Calculated properties

We ran GGA-PBEsol on La6CoSn2 in P-62m, No. 189 and found that its density of states within about 0.4 eV of the Fermi energy is 1.212 states/eV per atom, its G_Hill is 17.54 GPa, its isotropic Young's modulus in the Voigt–Reuss–Hill (VRH) scheme is 47.13 GPa, its c11 is 75.14 GPa, its c12 is 40.40 GPa and its c13 is 39.69 GPa.
When neutral C at an interstitial site in Co2PdNi in P-6m2, No. 187 (36-atom cell, from the pure elements) is calculated with r²SCAN, the formation enthalpy is 0.60 eV.
We ran PET-OMat-S (machine-learned potential) on Zr-site La in cubic perovskite barium zirconium oxide (1 in 8) and found that its substitution energy is 3.39 eV.
When O-site N in Li2CuO2 (dilithium cuprate) in C2/m, No. 12 (1 in 12) is calculated with HSE (remark: doubtful: it includes the strain energy of another functional's geometry), the substitution energy is 4.95 eV.
When the (100) surface of B3N2As in I-4m2 (4.2 Å film) is calculated with r²SCAN, the surface energy per unit area is 1.01 J/m^2.
We ran LDA on the (100) surface of Cu5Zn2Al in I4/mmm, No. 139 (9.3 Å film) and found that its WF is 4.42 eV.
When a neutral Al vacancy defect in Ti3AlC in Cmcm, No. 63 (30-atom cell, from the pure elements) is calculated with r²SCAN, the formation enthalpy is 3.04 eV.
We ran HSE on Cu2GeO3 in Cc and found that its ΔH_f is -0.97 eV atom⁻¹.